At the PET-OMat-S (machine-learned potential) level, AgNi₈In₃ in R3m shows an elastic constant C44 of 36.19 GPa, a Poisson's ratio (Hill average) of 0.366, a longitudinal speed of sound in a polycrystal of 4.516 km/s, a transverse speed of sound in a polycrystal of 2.073 km/s and an elastic Debye temperature of 290.3 K.

According to PET-OMAD-S+D3(BJ) (machine-learned potential), GaAlTe2 in P-6m2 has an elastic constant C44 of 10.64 GPa and a Poisson's ratio (Hill average) of 0.284.

At the PBEsol+U level, Sr₃PbO₄ in Pm-3m shows an elastic constant C44 of 47.57 GPa, a Poisson's ratio (Hill average) of 0.264, a longitudinal speed of sound in a polycrystal of 5.073 km/s, a transverse speed of sound in a polycrystal of 2.875 km/s and an elastic Debye temperature of 370.8 K.

At the PET-OMAD-S (machine-learned potential) level, Ti₅ZnCd₂ in I4/mmm shows an elastic constant C44 of 72.19 GPa, a Poisson's ratio (Hill average) of 0.286, a longitudinal speed of sound in a polycrystal of 5.079 km/s, a transverse speed of sound in a polycrystal of 2.778 km/s and an elastic Debye temperature of 361.3 K.

According to MACE-MPA-0 (machine-learned potential), PbGeTeO₆ in P312 has an elastic constant C44 of 35.91 GPa, a Poisson's ratio (Hill average) of 0.290, a longitudinal speed of sound in a polycrystal of 4.920 km/s, a transverse speed of sound in a polycrystal of 2.677 km/s and an elastic Debye temperature of 366.3 K.

At the SevenNet-l3i5 (machine-learned potential) level, Cd₂Sc₃AlO₈ in R-3m shows an elastic constant C44 of 48.14 GPa, a Poisson's ratio (Hill average) of 0.329, a longitudinal speed of sound in a polycrystal of 6.711 km/s, a transverse speed of sound in a polycrystal of 3.391 km/s and an elastic Debye temperature of 484.6 K.

At the PET-OMat-S (machine-learned potential) level, CoPtIr2Si5 in P3m1 shows an elastic constant C44 of 27.49 GPa, a Poisson's ratio (Hill average) of 0.430, a longitudinal speed of sound in a polycrystal of 4.541 km/s, a transverse speed of sound in a polycrystal of 1.595 km/s and an elastic Debye temperature of 218.2 K.

According to PET-OMat-S (machine-learned potential), HfTiAg₃ in P4mm has an elastic constant C44 of 68.06 GPa and a Poisson's ratio (Hill average) of 0.352.

At the r2SCAN level, tin in R-3m shows an elastic constant C44 of 5.30 GPa.

At the PET-MAD-S 1.6 (machine-learned potential) level, NbZn2Sn in P4/mmm shows an elastic constant C44 of 63.43 GPa and a Poisson's ratio (Hill average) of 0.305.

According to SevenNet-l3i5 (machine-learned potential), Co₆IrPt in P4/mmm has an elastic constant C44 of 161.6 GPa, a Poisson's ratio (Hill average) of 0.297, a longitudinal speed of sound in a polycrystal of 5.189 km/s, a transverse speed of sound in a polycrystal of 2.786 km/s and an elastic Debye temperature of 407.6 K.

At the r2SCAN level, K2Cu in P6/mmm shows an elastic constant C44 of 1.91 GPa.

At the PET-OMat-S (machine-learned potential) level, LaInSeTe in R3m shows an elastic constant C44 of 16.84 GPa, a Poisson's ratio (Hill average) of 0.245, a longitudinal speed of sound in a polycrystal of 2.870 km/s, a transverse speed of sound in a polycrystal of 1.667 km/s and an elastic Debye temperature of 168.2 K.

At the PET-OMat-S (machine-learned potential) level, Mo₃MnIn₂C₂ in P3m1 shows an elastic constant C44 of 81.60 GPa, a Poisson's ratio (Hill average) of 0.280, a longitudinal speed of sound in a polycrystal of 5.475 km/s, a transverse speed of sound in a polycrystal of 3.028 km/s and an elastic Debye temperature of 414.6 K.

At the PET-OMAD-S (machine-learned potential) level, Ca₂AgPd₃Al₄ in P-4m2 shows an elastic constant C44 of 28.51 GPa, a Poisson's ratio (Hill average) of 0.385, a longitudinal speed of sound in a polycrystal of 4.601 km/s, a transverse speed of sound in a polycrystal of 1.988 km/s and an elastic Debye temperature of 251.1 K.

At the PBEsol level, CaGeS₂ in Fd-3m shows an elastic constant C44 of 28.89 GPa, a median energy of the optical transitions of 4.324 eV, a Poisson's ratio (Hill average) of 0.241, a longitudinal speed of sound in a polycrystal of 5.944 km/s, a transverse speed of sound in a polycrystal of 3.474 km/s and an elastic Debye temperature of 415.2 K.

According to SevenNet-l3i5 (machine-learned potential), Cr₄VSe₈ in P-3m1 has an elastic constant C44 of 30.25 GPa, a Poisson's ratio (Hill average) of 0.254, a longitudinal speed of sound in a polycrystal of 3.823 km/s, a transverse speed of sound in a polycrystal of 2.195 km/s and an elastic Debye temperature of 264.7 K.

At the SevenNet-l3i5+D3(BJ) (machine-learned potential) level, LaSnO₂Br in I4mm shows an elastic constant C44 of 16.99 GPa, a Poisson's ratio (Hill average) of 0.243, a longitudinal speed of sound in a polycrystal of 3.211 km/s, a transverse speed of sound in a polycrystal of 1.869 km/s and an elastic Debye temperature of 224.4 K.

According to PBEsol, ZrMnIrGe in F-43m has an elastic constant C44 of 68.98 GPa, a Poisson's ratio (Hill average) of 0.341, a longitudinal speed of sound in a polycrystal of 5.234 km/s, a transverse speed of sound in a polycrystal of 2.569 km/s and an elastic Debye temperature of 351.6 K.

At the r2SCAN level, ordered Ga₀.₃₇₅Al₀.₆₂₅As₀.₃₇₅Sb₀.₆₂₅ in R3m shows an elastic constant C44 of 32.26 GPa, a Poisson's ratio (Hill average) of 0.251, a Vickers hardness (empirical estimate) of 5.421 GPa, a longitudinal speed of sound in a polycrystal of 4.865 km/s, a transverse speed of sound in a polycrystal of 2.805 km/s and an elastic Debye temperature of 309.9 K.

At the MACE-MPA-0 (machine-learned potential) level, CrZn in P4/nmm shows an elastic constant C44 of 62.60 GPa, a Poisson's ratio (Hill average) of 0.251, a longitudinal speed of sound in a polycrystal of 4.379 km/s, a transverse speed of sound in a polycrystal of 2.526 km/s and an elastic Debye temperature of 350.3 K.

According to PET-OMat-S (machine-learned potential), HfCr4Al3 in P4/mmm has an elastic constant C44 of 91.70 GPa, a Poisson's ratio (Hill average) of 0.252, a longitudinal speed of sound in a polycrystal of 5.548 km/s, a transverse speed of sound in a polycrystal of 3.195 km/s and an elastic Debye temperature of 429.6 K.

According to MACE-MPA-0 (machine-learned potential), VAu₃ in P6₃/mmc (remark: not the ground state) has an elastic constant C44 of 34.44 GPa, a Poisson's ratio (Hill average) of 0.377, a longitudinal speed of sound in a polycrystal of 3.406 km/s, a transverse speed of sound in a polycrystal of 1.512 km/s and an elastic Debye temperature of 196.4 K.

According to PET-OMat-S (machine-learned potential), Al₂Mo₂AgCu₃ in P4mm has an elastic constant C44 of 85.22 GPa, a Poisson's ratio (Hill average) of 0.339, a longitudinal speed of sound in a polycrystal of 5.305 km/s, a transverse speed of sound in a polycrystal of 2.619 km/s and an elastic Debye temperature of 361.3 K.